Computed values

Task: estimate the r2SCAN+rVV10 with HSE06 band edges result for single-layer TiS3 in contact with Sn (101) (remark: this method failed a lab check: a barrier's change between two contacts, against spectra).
Answer: Schottky barrier Φn 0.225 eV and Schottky barrier Φp 0.891 eV

Task: estimate the r2SCAN+rVV10 result for the fcc Al (111)/trigonal BaMg2P2 (10-11) interface, coincidence cell 2.
Answer: d_min (film–substrate) 2.39 angstrom and interface dipole Δ 1.39 eV

Q: What does r2SCAN+rVV10 with HSE06 band edges give for the hexagonal NbN (10-10)/cubic Li2S (110) interface, coincidence cell 2 (remark: this method failed a lab check: a barrier's change between two metals on one substrate)?
A: The Schottky barrier Φn is 3.15 eV and the Schottky barrier Φp is 1.17 eV.

Task: estimate the r2SCAN+rVV10 result for Cu (111) on top of KTaO3 (110) (remark: this method failed a lab check: a work of adhesion's change between two substrates).
Answer: interface separation energy 0.830 J/m², work of adhesion (capped at twice the metal surface energy) 0.834 J/m² and equilibrium wetting angle θeq 123 degrees